Relaxed structures from a DFT study of the aqueous cleavage of the Zr-O bond of Zr(OH)F2-OZr(OH)3 (a cluster model of ZrO2) by HF2⁻; 3 further explicit waters

They can include metastable forms and fragments. Learned potentials proposed many of the starting structures.

The reactants' complex (4 F, 11 H, 8 O and 2 Zr atoms, charge -1, singlet), relaxed in B3LYP-D4 in a continuum of water:
25
pbc="F F F"
O -1.154 2.172 -2.788
Zr -0.254 1.233 -1.278
O 0.369 -0.415 -2.667
O -0.118 2.707 0.134
O -1.43 0.124 -0.253
Zr -1.351 -0.809 1.567
O -2.313 -2.475 1.031
F -2.86 0.267 2.319
F -0.8 -1.445 3.409
F 0.87 -2.449 -1.444
F 2.39 0.152 1.399
O 1.926 0.997 -0.879
O 0.043 0.963 2.195
O 0.619 -1.708 0.944
H -2.096 2.121 -3.007
H 0.59 -1.323 -2.178
H 0.536 3.42 0.142
H -0.247 -0.614 -3.389
H -2.352 -3.345 1.452
H 2.168 0.668 0.072
H 2.43 0.452 -1.504
H -0.069 1.73 1.57
H 0.997 0.709 2.056
H 0.712 -2.026 -0.018
H 1.395 -1.108 1.117

The products' complex (4 F, 11 H, 8 O and 2 Zr atoms, charge -1, singlet), relaxed in B3LYP-D4 in a continuum of water:
25
pbc="F F F"
O 0.402 2.892 2.132
Zr 1.288 1.462 1.037
O 0.017 -0.263 1.687
O 2.573 2.629 0.027
O 2.565 0.77 2.42
Zr -1.731 -1.86 -1.556
O -1.948 -1.224 0.443
F -3.737 -1.598 -1.736
F -1.326 0.104 -2.089
F -1.947 -3.814 -1.112
F -1.638 -2.298 -3.537
O -0.525 1.797 -0.306
O 1.724 0.006 -0.613
O 0.333 -2.023 -1.208
H -0.332 3.476 1.896
H -0.805 -0.653 1.177
H 3.169 2.394 -0.696
H 0.435 -0.995 2.164
H -2.793 -0.917 0.8
H -0.827 1.144 -0.996
H -1.323 2.188 0.082
H 2.138 0.324 -1.429
H 1.16 -0.829 -0.852
H 0.731 -2.827 -0.846
H 2.397 0.116 3.113

An intermediate (4 F, 11 H, 8 O and 2 Zr atoms, charge -1, singlet), relaxed in B3LYP-D4 in a continuum of water:
25
pbc="F F F"
O 0.173 0.787 1.998
Zr -0.857 0.407 0.243
O -1.997 0.392 -1.784
O -2.722 0.248 1.001
O -0.299 -1.494 0.099
Zr 1.351 -2.591 0.254
O 1.801 -1.229 2.017
F 3.323 -3.004 0.524
F 0.718 -3.982 1.536
F -3.119 2.609 -1.777
F 1.134 -3.765 -1.34
O 0.745 1.059 -0.934
O -1.469 2.69 0.106
O 2.245 -0.997 -1.09
H -0.279 0.964 2.836
H -1.415 0.33 -2.558
H -3.52 0.784 0.903
H -2.515 1.274 -1.885
H 1.224 -0.398 2.11
H 1.723 -0.113 -1.102
H 0.752 1.754 -1.605
H -0.735 3.275 -0.135
H -2.161 2.785 -0.638
H 3.189 -0.789 -1.037
H 2.711 -0.997 2.257

An intermediate (4 F, 11 H, 8 O and 2 Zr atoms, charge -1, singlet), relaxed in B3LYP-D4 in a continuum of water:
25
pbc="F F F"
O 0.455 1.75 0.405
Zr -0.643 0.95 -1.491
O 1.149 1.036 -2.387
O -1.349 2.802 -1.742
O -0.118 -0.996 -0.637
Zr 1.633 -1.801 0.363
O 1.255 -0.289 1.804
F 1.983 -3.217 -1.039
F 2.751 -0.525 -0.772
F 0.362 -3.082 1.263
F 3.204 -2.395 1.462
O -1.768 0.088 -2.927
O -1.357 -0.238 2.457
O -2.238 0.669 0.141
H 1.199 2.339 0.206
H 1.877 0.55 -1.951
H -1.773 3.507 -1.238
H 0.823 1.021 1.001
H 1.862 -0.113 2.537
H -1.64 -0.811 -3.261
H -0.901 -1.544 -0.47
H -1.941 0.313 1.035
H -1.653 -1.145 2.63
H -2.796 1.441 0.321
H -0.376 -0.31 2.291

An intermediate (4 F, 11 H, 8 O and 2 Zr atoms, charge -1, singlet), relaxed in B3LYP-D4 in a continuum of water:
25
pbc="F F F"
O 2.253 0.629 1.146
Zr 0.198 0.673 1.405
O 0.074 -0.084 3.298
O -0.044 2.625 1.876
O -0.09 0.794 -0.577
Zr 0.503 0.117 -2.337
O 2.557 0.433 -1.417
F 0.486 1.923 -3.234
F 0.586 -1.836 -1.631
F 1.657 -0.562 -3.892
F -1.343 -0.327 -3.056
O -2.087 0.285 1.342
O -3.102 -0.628 -0.965
O 0.188 -1.647 0.935
H 2.865 0.19 1.754
H -0.232 -0.924 3.664
H -0.142 2.969 2.775
H 3.33 -0.08 -1.7
H 2.559 0.479 -0.4
H -2.469 -0.045 0.48
H -2.47 -0.261 2.045
H -3.927 -0.181 -1.206
H -2.506 -0.499 -1.736
H 0.788 -2.204 1.453
H 0.371 -1.839 -0.021

An intermediate (4 F, 11 H, 8 O and 2 Zr atoms, charge -1, singlet), relaxed in B3LYP-D4 in a continuum of water:
25
pbc="F F F"
O -2.278 -1.019 0.662
Zr -1.682 0.392 -0.619
O -0.259 1.729 -1.879
O -2.616 2.036 0.073
O 0.056 0.705 0.693
Zr 1.176 -0.704 1.861
O 2.713 -0.045 0.285
F 2.706 -1.729 2.652
F 0.83 -2.285 0.601
F 1.845 0.33 -2.06
F 1.669 0.823 3.064
O -2.86 0.101 -2.204
O -0.226 -1.184 -1.559
O -0.451 -1.311 2.895
H -1.79 -1.204 1.491
H 0.639 1.285 -2.019
H -2.464 2.469 0.925
H -0.586 1.989 -2.753
H 2.396 0.116 -0.669
H 0.523 1.533 0.502
H -2.786 -0.202 -3.117
H 0.099 -1.762 -0.83
H 0.601 -0.722 -1.87
H -0.813 -0.822 3.649
H 3.557 -0.519 0.229
